We ran a photovoltaic cell's simulation (drift-diffusion from r2SCAN+rVV10 and HSE06, with an input set by hand) on YAlSe3 (Pm) (light: 520, lifetime: 1, gap: HSE06, bands: semilocal, shift: -0.23) (remark: with an input set by hand) and found that its power conversion efficiency under 520 nm laser illumination is 53.5 %, its Voc (520 nm laser) is 1.65 V, its Isc per watt of incident laser power at 520 nm is 406 mA/W and its fill factor under 520 nm laser illumination is 80 %.